Simulation summary

When Sr3CdPtO6 [R-3c] (on the lattice of Sr3MgPtO6) is calculated with DFT (PBE), the orientationally averaged effective hole mass (harmonic average) is 1.744 m_e.
We ran r²SCAN+D3(BJ) on CuSn3O4 [Fmm2] and found that its orientationally averaged effective hole mass (harmonic average) is 1.178 m_e and its maximum atom-resolved spin moment is 0.569 μB.
When α-Ga2O3 [R-3c] (+2.4% uniaxial strain along [11-20]) is calculated with DFT (PBEsol) (remark: doubtful), the orientationally averaged effective hole mass (harmonic average) is 1.348 m_e.
When Pb2ZrTiO6 [Pmm2] (+1% uniaxial strain along [001]) is calculated with DFT (LDA) (remark: doubtful), the orientationally averaged effective hole mass (harmonic average) is 0.537 m_e.
We ran DFT (r2SCAN) on cubic perovskite BaTiO3 (+1% uniaxial strain along [111]) (remark: doubtful) and found that its orientationally averaged effective hole mass (harmonic average) is 1.149 m_e.
When cubic SrSnO3 [Pm-3m] (at 2.5 GPa) is calculated with DFT (PBEsol) (remark: doubtful), the orientationally averaged effective hole mass (harmonic average) is 0.980 m_e.
When ScAlGa2O6 [Cm] is calculated with DFT (r2SCAN) (remark: doubtful), the orientationally averaged effective hole mass (harmonic average) is 2.876 m_e.
We ran DFT (PBEsol) on Sr2HfTiO6 [Amm2] (remark: doubtful) and found that its orientationally averaged effective hole mass (harmonic average) is 1.352 m_e.
We ran AM05 on TiWO5 [C2] (remark: doubtful) and found that its orientationally averaged effective hole mass (harmonic average) is 3.282 m_e.
When ordered Ga0.25Al0.75As [Cm] is calculated with DFT (r2SCAN), the orientationally averaged effective hole mass (harmonic average) is 0.275 m_e.
We ran SCAN on GaAl2N3 [P3m1] and found that its orientationally averaged effective hole mass (harmonic average) is 0.717 m_e.
When GeBi3SbS7 [P3m1] is calculated with rev-vdW-DF2, the orientationally averaged effective hole mass (harmonic average) is 0.403 m_e.
We ran DFT (r2SCAN) on h-BN [P6_3/mmc] (at 3 GPa) (remark: doubtful) and found that its orientationally averaged effective hole mass (harmonic average) is 0.933 m_e.
When Hf2TiGeO8 [P2] (+1.5% uniaxial strain along [001]) is calculated with DFT (PBEsol) (remark: doubtful), the orientationally averaged effective hole mass (harmonic average) is 2.467 m_e.
When ZrSiC2 [P63mc] (-1.2% biaxial strain in the (0001) plane) is calculated with DFT (PBEsol), the orientationally averaged effective hole mass (harmonic average) is 0.625 m_e, the E(ε) − E(0) is 4.236 meV/atom and the mean biaxial stress (tension positive) is -4.144 GPa.
When Ga5AlSb6 [Pm] is calculated with DFT (LDA) (remark: doubtful: the gap is so narrow that the bands may be inverted), the orientationally averaged effective hole mass (harmonic average) is 0.049 m_e.